First-principles data

When SrUO4 (space group Pbcm) is calculated with HSE06, the calculated smallest direct gap is 4.04 eV.
When NaInSi2O6 pyroxene is calculated with r2SCAN (on a learned potential's structures, which DFT didn't relax again where its forces were small, with any size correction from that potential's own relaxations), the migration energy E_m for 3D diffusion of H_i is 1.373 eV.
We ran r²SCAN on hexagonal CaMg2Pt3 intermetallic (space group P6/mmm, #191) and found that its ρ is 9.93 g cm⁻³, its E_coh per atom is 4.57 eV/atom and its electronic density of states at the Fermi level N(E_F) is 0.426 per eV per atom.
We ran r2SCAN+U+rVV10 on pyrophanite (MnTiO3) (space group R-3) and found that its magnetization M is 0.0 μB/atom.
We ran r2SCAN+rVV10 on Pb4SnS5 (space group I4/mmm) and found that its average volume per atom is 26 Å³/atom.
When the (221) surface plane of orthorhombic praseodymium gallium oxide Pr3GaO6 (space group Cmc21, #36) is calculated with r2SCAN+rVV10 (remark: may be polar), the specific surface energy is 1.3 J/m².
When the (151) surface plane of orthorhombic FeCo5 intermetallic (space group Cmmm, #65) is calculated with r²SCAN, the specific surface energy is 2.7 J/m².
When a H_{i} center in 4H-SiC is calculated with the study of a defect in DD-RSH-CAM (with r2SCAN's lattice and size correction), the defect acceptor ionization energy E_A − E_V from DD-RSH-CAM is 1.94 eV, the depth of the deepest CTL from the closest band edge (DD-RSH-CAM functional) is 1.41 eV, the DD-RSH-CAM donor level of H_i below the conduction band minimum is 1.41 eV and the formation energy of interstitial H⁺ with the Fermi level at the valence band maximum (DD-RSH-CAM, H2 gas reference) is 1.22 eV.
We ran HSE06+D3 on tetragonal silver indium aluminum telluride Ag2InAlTe4 (space group I-4, #82) and found that its average volume per atom is 31 Å³/atom.
We ran r²SCAN on the (10-11) surface plane of trigonal calcium manganese fluoride CaMn2F6 (space group P-31m, #162) and found that its ionization potential (IP) is 5.2 eV.
When interstitial Zn in LaPd2Al10 (space group Fmmm) is calculated with r²SCAN (remark: with one Pd atom pushed out of its site, with the framework broken), the binding energy E_b of one inserted Zn atom is -1.27 eV.
We ran r²SCAN on the (101) surface of Zn3Mo2O9 (space group P21/m) and found that its ionization potential (IP) is 6.9 eV.
We ran HSE06 on monoclinic magnesium mercury selenide Mg2HgSe3 (space group Cc, #9) and found that its calculated E_gap is 2.1 eV.
We ran r²SCAN on trigonal lead iridium oxide PbIr2O6 (space group P-31m, #162) and found that its calculated E_gap is 0.0 eV.
We ran r²SCAN on hexagonal ErAgSn intermetallic (space group P63mc, #186) and found that its ΔE_f is -0.6 eV/atom.
We ran HSE06 on K2SrNb5SbCl18 (space group P1) and found that its average volume per atom is 28 Å³/atom.
When monoclinic Pd2Pt8Zn intermetallic (space group C2/m, #12) is calculated with r²SCAN, the magnetization M is 0.0 μB/atom.
When the (010) surface plane of orthorhombic niobium molybdenum oxide NbMoO4 (space group Cmmm, #65) is calculated with r²SCAN, the specific surface energy is 0.9 J/m².
When the (100) surface of YCo9Si4 (space group I4/mcm) is calculated with r²SCAN, the specific surface energy is 2.4 J/m².
We ran r²SCAN on orthorhombic calcium ruthenium oxide Ca3Ru2O7 (space group Cmc21, #36) and found that its ρ is 4.97 g cm⁻³, its E_hull (compound itself excluded from the hull) is 8 meV per atom, its E_coh per atom is 5.49 eV/atom and its electronic density of states at the Fermi level N(E_F) is 0.30 per eV per atom.
When tetragonal Co8Ga intermetallic (space group I4/mmm, #139) is calculated with r²SCAN, the largest atomic magnetic moment is 1.87 μ_B, the magnetisation μ_0M is 1.63 T, the absolute spin polarisation at the Fermi level is 52 % and the energetic preference for ferromagnetism over the lowest-lying alternative ordering is 193 meV per magnetic atom.
When monoclinic Al5As3S3 (space group Cm, #8) is calculated with HSE06+D3, the magnetization M is 0.0 μB/atom.
We ran r2SCAN+rVV10 on hexagonal YRe2 intermetallic (space group P63/mmc, #194) and found that its shear modulus μ is 57 GPa and its Young's modulus is 156 GPa.
We ran r²SCAN on tetragonal hafnium copper germanide Hf2CuGe2 (space group P4/mbm, #127) and found that its magnetization M is 0.0 μB/atom.
When O on Ca's site in Ca3MoO6 (space group R-3) is calculated with the study of a defect in HSE06 (with r2SCAN's lattice and size correction), the depth of the deepest CTL from the closest band edge (HSE06 hybrid functional) is 0.82 eV.
When the (111) surface plane of triclinic barium calcium tungsten nitride Ba7CaW8N24 (space group P1, #1) is calculated with r²SCAN, the specific surface energy is 0.7 J/m².
We ran r²SCAN on monoclinic copper cadmium aluminum telluride CuCdAlTe3 (space group Cm, #8) and found that its ΔE_f is -0.5 eV/atom.
We ran the study of doping limits (r2SCAN, against HSE06's band edges) on rhombohedral InGaAsP (space group R3m, #160) and found that its p-type Fermi-level pinning energy above the valence-band maximum is -0.57 eV, its n-type Fermi-level limit below E_C is -0.73 eV and its lower of the n-type and p-type doping limits is -0.73 eV.
When monoclinic silver mercury selenide Ag2HgSe2 (space group P21/c, #14) is calculated with r²SCAN, the ρ is 8.29 g cm⁻³, the E_hull (compound itself excluded from the hull) is 7 meV per atom and the E_coh per atom is 2.43 eV/atom.
When tetragonal copper magnesium aluminum selenide CuMg2AlSe4 (space group I-4, #82) is calculated with r2SCAN+rVV10, the average volume per atom is 24 Å³/atom.
We ran r2SCAN+rVV10 on the (10-1) surface plane of monoclinic scandium rhenium oxide ScRe2O6 (space group P21/c, #14) and found that its specific surface energy is 2.1 J/m².
We ran r²SCAN on the (010) surface plane of orthorhombic ScSF (space group Cmcm, #63) and found that its ionization potential (IP) is 6.1 eV.